Calculated properties

[r²SCAN with spin–orbit coupling] TiV6Cr2 in C2/m, monoclinic: orbital contribution to the Ti magnetic moment with spins oriented along [0.60 0 1] = -0.004 Bohr magnetons, orbital contribution to the Cr magnetic moment with spins oriented along [0.60 0 1] = -0.004 Bohr magnetons
[r²SCAN with spin–orbit coupling] Mn3GaN in Pm-3m, cubic: orbital moment of Mn for c-axis magnetisation = 0.010 Bohr magnetons, orbital moment of Ga for c-axis magnetisation = -0.001 Bohr magnetons, orbital moment per Mn atom (M ∥ a) = 0.008 Bohr magnetons, orbital moment per Ga atom (M ∥ a) = -0.002 Bohr magnetons
[r²SCAN+U] monoclinic perovskite LaVO3: C11 = 328 GPa, C12 = 124 GPa, C13 = 101 GPa, C22 = 300 GPa, C23 = 144 GPa, C33 = 243 GPa
[r2SCAN] NaAuO2 in Cmcm, orthorhombic: absolute value of the nuclear quadrupole coupling constant of gold = 104 MHz, frequency of the uppermost Au NQR line = 55.9 MHz
[GW (G0W0 from r²SCAN)] BaTiF6 in R-3m: computed band gap Eg = 8.5 eV
[r²SCAN shifted to the HSE06 gap with spin–orbit coupling] Cs2PdAt2Cl4 in I4/mmm, tetragonal: real part of the complex refractive index at 589 nm = 2.49
[r²SCAN with spin–orbit coupling] Ca2LaCo4Ga2 in C2/m, monoclinic: orbital contribution to the La magnetic moment with spins oriented along [1 0 −0.96] = 0.000 Bohr magnetons, orbital contribution to the Ga magnetic moment with spins oriented along [1 0 −0.96] = -0.003 Bohr magnetons, La orbital moment for magnetization along the b axis = -0.022 Bohr magnetons, Ga orbital moment for magnetization along the b axis = 0.006 Bohr magnetons
[r2SCAN] YIrF7 in P2_1/c, monoclinic: iridium electric field gradient (Vzz) = -42.0 ×10²¹ V/m², η of the EFG at Ir = 0.07, absolute value of the nuclear quadrupole coupling constant of iridium = 830 MHz, frequency of the uppermost Ir NQR line = 415 MHz
[r2SCAN] Zr3Au2Al in Fd-3m, cubic: gold electric field gradient (Vzz) = 13.3 ×10²¹ V/m², η of the EFG at Au = 0.00
[r²SCAN+rVV10 shifted to the HSE06 gap] C32H22O2 in P-1, triclinic: α_dir(589 nm) = 6.3 per μm, ideal solar cell efficiency for a 0.5 μm thick absorber with direct absorption only = 19.7 %
[r2SCAN] Ti2TaPt5 in Ibam: η of the EFG at Ta = 0.41
[r²SCAN+rVV10] Pd(SO4)2 in C2/m, monoclinic, at 300 K: percentage contribution of four-phonon processes to the scattering of heat-carrying phonons = 10, 100 × κC/(κP + κC) = 3
[r²SCAN+rVV10] Ga(010)–PbI2 monolayer interface: vacuum level change (sheet-covered minus bare surface) = -0.247 eV
[r²SCAN with HSE06 band edges] In3AlN4 in Cm, monoclinic, In_i, in equilibrium with the phases into which the crystal would decompose (remark: further charges may be stable): defect formation energy at mid-gap = 2.02 eV
[r²SCAN with spin–orbit coupling] 2H-MoSeS in P63mc (remark: The undoped crystal's own electrons and holes change the coefficient by 10 μV/K or more up to 10¹⁸ per cm³ at 900 K, and the second set's often at heavier doping and lower temperature too. Those values hang on the gap, and on giving electrons and holes the same relaxation time. r2SCAN usually makes a gap too narrow. HSE06 gives these bands a gap of 1.35 eV): intrinsic Seebeck coefficient along the c axis at 600 K = -261 μV K⁻¹, intrinsic Seebeck coefficient along the c axis at 900 K = -158 μV K⁻¹
[r2SCAN] PtAu2Zn4 in Cmmm, orthorhombic, 197Au Mössbauer parameters: Au Mössbauer ΔEQ = 1.31 mm/s, gold electric field gradient (Vzz) = 12.1 ×10²¹ V/m², η of the EFG at Au = 0.35